Computed values

MACE-MPA-0 (machine-learned potential) run on Fe3Pb [P63/mmc, no. 194] finished: volume = 15.6 Å³/atom
r²SCAN run on AgCr4NiS8 [F-43m, no. 216] (remark: doubtful) finished: heat of formation = -0.87 eV/atom